Calculated properties

| Compound | Space group | Method | Shear modulus G [GPa] | Young's modulus of elasticity [GPa] |
|---|---|---|---|---|
| Y5Pt7Se2 | I4/mmm | DFT (r2SCAN) | 55 | 141 |
| trigonal Na₆Zr₁₄N₂₁ | P3̄ | DFT (r2SCAN) | 76 | 191 |
| tetragonal SnPBr | P4₁ | r²SCAN+rVV10 | 9 | 24 |
| LiNi8Si8Te8 | R-3m | DFT (r2SCAN) | 24 | 62 |
| hexagonal PtAg | P6̄m2 | DFT-PBEsol | 66 | 178 |
| cubic CaLa₃N | Pm3̄m | r²SCAN+rVV10 | 21 | 56 |
| rhombohedral Mn₈Co₁₃Sb₈ | R3m | DFT (r2SCAN) | 82 | 211 |
| tetragonal PdPtSi | I4̄m2 | DFT (r2SCAN) | 50 | 140 |
| antiperovskite La₃InO | - | DFT (r2SCAN) | 40 | 100 |
| FeO2 | P42/mnm | DFT (r2SCAN) | 71 | 181 |
| CoN | P42/mnm | DFT (r2SCAN) | 40 | 112 |
| monoclinic Ge₃SeS₂ | C2/m | r²SCAN+rVV10 | 22 | 54 |
| tetragonal K₂MgI₂Br₂ | I4/mmm | DFT (r2SCAN) | 9 | 23 |
| trigonal Li₆ThZr₂N₆ | P3̄1m | DFT (r2SCAN) | 94 | 229 |
| trigonal TmMgScCS₂ | P3m1 | DFT (r2SCAN) | 78 | 189 |
| orthorhombic Ni₅Cr₂O₈ | Immm | r²SCAN+U | 101 | 257 |
| hexagonal calcium telluride | P6₃/mmc | DFT (r2SCAN) | 8 | 23 |
| trigonal TbAl₂Si₂ | P3̄m1 | DFT (r2SCAN) | 47 | 120 |
| V3RuSi8 | P4/mmm | DFT (LDA) | 155 | 371 |
| triclinic W₂MoTe₄ | P1̄ | r²SCAN+rVV10 | 17 | 46 |
| GaAlIr2Te8 | Cm | r²SCAN+D4 | 19 | 48 |
| triclinic Ta₄₈Ge₁₅Sb | P1 | DFT (r2SCAN) | 81 | 215 |
| trigonal Sc₈B₈N₃Cl | P3m1 | DFT (r2SCAN) | 149 | 346 |
| orthorhombic KCuCO₃ | Ibca | DFT (r2SCAN) | 19 | 48 |
| rhombohedral magnesium sulfate | R3̄c | DFT (r2SCAN) | 45 | 117 |
| monoclinic Ca₂PbSnSi₂O₁₀ | P2₁/m | DFT (r2SCAN) | 50 | 131 |
| NaBaH3 | Pnma | DFT (r2SCAN) | 14 | 33 |
| orthorhombic MgCoSnO₄ | Imma | DFT (r2SCAN) | 69 | 180 |
| LiTmZrSe4 | P4122 | r²SCAN+rVV10 | 20 | 54 |
| tetragonal actinium oxychloride | P4/nmm | DFT (r2SCAN) | 34 | 89 |
| NaSr3SiS3 | I-43m | DFT (r2SCAN) | 25 | 62 |
| HfTeO5 | P-1 | DFT (r2SCAN) | 75 | 187 |